The reaction O-H* + O-AlEt2* → (O)2AlEt* + C2H6 (later ligand exchange; following O-H* + AlEt3 → O-AlEt2* + C2H6; the grafted Al is bonded to one O and one OH of the surface) on hydroxylated α-Al₂O₃(0001) with 15.3 bridging OH/nm² (1.37 nm² slab cell) was studied in r²SCAN+rVV10 (remark: this method missed its lab check on barriers), where its ΔE‡ equals 0.72 eV and its reverse reaction barrier relative to the adsorbed product state equals 2.01 eV.

Within RPBE//r²SCAN+rVV10, the etch step (*O)SiCl3 + HF(g) → *OH + SiCl3F(g) (HF breaking the last Si-O back bond; once the site has reacted with 1 HCl) on SiO₂(0001) (α-quartz, 9.7 geminal SiOH/nm²) (periodic slab with a lateral area of 1.44 nm²) (remark: r2SCAN+rVV10 missed its lab check on barriers; a higher saddle may lie on the way) is found to have an activation barrier relative to the adsorbed reactants of 1.54 eV, a relative TS energy (separated reactants = 0) of 1.34 eV and an activation energy of the reverse reaction starting from the adsorbed products of 2.78 eV.

The etch step (*Si)3Si• + SF6(g) → (*Si)3SiF + SF5(g) (the dangling bond taking F from SF6) on mono-F-terminated Si(111), one F per top-layer Si (lateral cell area of 1.15 nm²) was studied in rev-vdW-DF2//r²SCAN+rVV10 (remark: r2SCAN+rVV10 missed its lab check on barriers; semilocal DFT tends to lower or remove radicals' barriers), where its activation barrier relative to the adsorbed state equals 0.15 eV, its transition-state energy vs. reactants at infinite separation equals -0.01 eV, its activation energy of the reverse reaction, measured from the adsorbed products equals 1.67 eV and its overall energy barrier, desorption included (largest energy rise from any state to any later state) equals 0.15 eV.

Within HSE06-D3(BJ)//r²SCAN+rVV10 with a CCSD(T) cluster correction, the etch step (*Ge)2(*GeH)GeH + HF(g) + NH3(g) → (*Ge)2(*GeH)GeF + H2(g) + NH3(g) (HF replacing H, with NH3 as the proton's relay) on germanium (100) surface in the 2×1 reconstruction with one hydrogen atom at each end of every dimer (periodic slab with a lateral area of 1.28 nm²) (remark: r2SCAN+rVV10 missed its lab check on barriers) is found to have an activation barrier relative to the adsorbed reactants of 1.58 eV, a relative TS energy (separated reactants = 0) of 0.78 eV and an activation energy of the reverse reaction starting from the adsorbed products of 1.46 eV.

The reaction P-O + H2O → P-OH + H-O of one molecule with one P-O bond in BPSG dielectric containing three boron and two phosphorus atoms per 14 silicon atoms (represented by Si₂₈B₆P₄O₇₅) (attack on P in one PO4 unit, breaking a representative 1.56 Å bond to the O that bridges 1 P and 1 Si at 151°) was studied in r²SCAN on r²SCAN+rVV10 geometries (remark: barely checked against measurements; the glass is a bond-switching model; other bonds change too; probably about 0.2 eV too low, to judge by coupled cluster on molecules; the highest of 2 saddles; the H passes by way of another atom; includes the molecule's move from another atom, where it may react more easily; a higher saddle may lie on the way), where its activation energy relative to the molecule's lowest-energy state next to the bond equals 2.19 eV.

Within r²SCAN+rVV10, the reaction N-AlMe2* + N → N-AlMe(CH2)* + NH (hydrogen abstraction by a radical; following N-H* + AlMe3 → N-AlMe2* + CH4; the grafted Al is bonded to one N and one NH2 of the surface) on AlN(10-10) passivated with one NH₂ group per top-layer Al and one H atom per top-layer N (periodic cell with a 0.93 nm² cross section) (remark: not checked against measurements) is found to have an energy barrier relative to the adsorbed reactants of 0.68 eV, a relative energy of the TS (separated reactants = 0) of 0.58 eV, a reverse barrier height measured from the adsorbed product state of 0.10 eV and an overall activation energy (maximum energy increase from any state to any later state, including desorption) of 0.74 eV.

The ligand transfer Cl* + HCOOH → HCOO* + HCl, which hands HCOO to a top Ni atom (originally bonded to 5 Cl) on NiCl₂ (10-14) surface (lateral cell area of 1.44 nm²) was studied in HSE06-D3(BJ)//r²SCAN+rVV10 (remark: r2SCAN+rVV10 missed its lab check on barriers; a lower path may exist), where its activation barrier relative to the adsorbed state equals 1.20 eV, its transition-state energy vs. reactants at infinite separation equals 0.30 eV, its activation energy of the reverse reaction, measured from the adsorbed products equals 0.03 eV and its overall energy barrier, desorption included (largest energy rise from any state to any later state) equals 1.41 eV.

The reaction HexSH → C6H13S* + H* (by S-H scission, opening one of the surface's Si-N bonds; HexSH = hexanethiol) on a-Si₃N₄ with 4.3 NH₂/nm² and 4.3 NH/nm² (lateral cell area: 1.16 nm²) was studied in ωB97M-V//r²SCAN+rVV10 (remark: r2SCAN+rVV10 missed its lab check on barriers; its edge-sharing tetrahedra may be unusually reactive; one patch of a glass that a learned potential made; the slab has a lower form), where its activation energy from the adsorbed state equals 0.88 eV and its E_TS − E(separated reactants) equals -0.02 eV.

Within HSE06-D3(BJ)//r²SCAN+rVV10, the reaction SiHCl3(g) → SiHCl2* + Cl* (dissociative adsorption) at neighbouring atoms of two dimers in one row (bare Ge and bare Ge) on H/Si(001)-(2×1), H-covered everywhere but the reaction site (2.36 nm² slab cell) (remark: r2SCAN+rVV10 missed its lab check on barriers) is found to have an activation barrier relative to the adsorbed state of 0.28 eV, a saddle-point energy relative to the separated reactants of -0.30 eV, a reverse barrier height E_b,rev of 1.91 eV and an energetic span of the reaction path (largest rise from any state to a later one) of 0.28 eV.

The reaction O-H* + MoCl5 → O-MoCl4* + HCl on hydroxylated m-ZrO₂(-111) surface (4.5 bridging OH/nm²) (lateral cell area: 1.33 nm²) was studied in r²SCAN+rVV10 (remark: this method missed its lab check on barriers; a lower path may exist; includes a rearrangement of the surface), where its activation energy from the adsorbed state equals 1.23 eV.

The etch step (*F)(*O)TiF3 → the surface without it + TiF4(g) (TiF4 leaving; once the site has reacted with 4 HF) on adsorbate-free anatase TiO₂(101) (lateral cell area of 1.16 nm²) was studied in ωB97M-V//r²SCAN+rVV10 (remark: not checked against measurements; the products lie above the transition state; the saddle covers only part of the step), where its E_a (relative to an intermediate) equals 0.38 eV and its overall energy barrier, desorption included (largest energy rise from any state to any later state) equals 1.79 eV.

The reaction Hf(MeCp)2Me(OMe) → Hf(MeCp)2(OMe)* + Me* (Hf(MeCp)2Me(OMe) = methoxo(methyl)bis(methylcyclopentadienyl)hafnium) on clean TiN (100) facet (lateral cell area: 1.16 nm²) was studied in r²SCAN+rVV10 (remark: this method missed its lab check on barriers; a higher saddle may lie on the way; crowded by its periodic images), where its activation energy from the adsorbed state equals 0.64 eV and its E_TS − E(separated reactants) equals -0.77 eV.

Within r²SCAN+rVV10, the reaction Si-N + NH3 → Si-NH2 + H-N of one molecule with one Si-N bond in hydrogenated amorphous silicon nitride (SiN:H) with 20% H (modelled as Si44N62H26) (at one 1.79 Å bond picked for a low transition state and for a low product, with the attacked Si bonded to 1 H and 3 N, and the leaving N to 1 H and 2 Si at angles of 109° and 136° to the bond) (remark: barely checked against measurements; the glass is a bond-switching model; probably about 0.2 eV too low, to judge by coupled cluster on molecules) is found to have an activation energy relative to the molecule's lowest-energy state next to the bond of 0.67 eV.

Within HSE06-D3(BJ)//r²SCAN+rVV10, the ligand transfer F* + HCOOH → HCOO* + HF, which hands HCOO to a top Al atom (originally bonded to 5 F) on surface site with coordination number 5 on α-AlF₃(01-12) (lateral cell area of 1.92 nm²) (remark: r2SCAN+rVV10 missed its lab check on barriers; a lower path may exist) is found to have an activation barrier relative to the adsorbed state of 1.78 eV, a transition-state energy vs. reactants at infinite separation of -0.24 eV and an activation energy of the reverse reaction, measured from the adsorbed products of 1.63 eV.

Within HSE06-D3(BJ)//r²SCAN+rVV10, the reaction Zn(CH3)2(g) → ZnCH3* + CH3* (dissociative adsorption; ZnCH3 goes to the As atom and CH3 to the Ga atom) at two top atoms that surface each other across a trough (bare Ga and bare As) on clean GaAs (110) (1.35 nm² slab cell) (remark: r2SCAN+rVV10 missed its lab check on barriers) is found to have an activation barrier relative to the adsorbed state of 0.03 eV, a saddle-point energy relative to the separated reactants of -0.79 eV, a reverse barrier height E_b,rev of 0.26 eV and an energetic span of the reaction path (largest rise from any state to a later one) of 0.03 eV.

The reaction aniline → C6H7N* (in which its C bonds to the surface's O) on Ru(0001), with a quarter layer of O in hcp hollows (2×2) (1.01 nm² cell) was studied in r²SCAN+rVV10 (remark: this method missed its lab check on barriers), where its activation energy from the adsorbed state equals 1.16 eV and its E_TS − E(separated reactants) equals -0.62 eV.